Computed values

H interstitial in amorphous In-Zn-O (In:Zn = 5:1) by HSE06 (relaxed in HSE06) (remark: a learned potential made the glass; probably too shallow; leaves out levels buried in the valence band) -> standard deviation over sites of the occupied Kohn-Sham level of H, charge -1 0.15 eV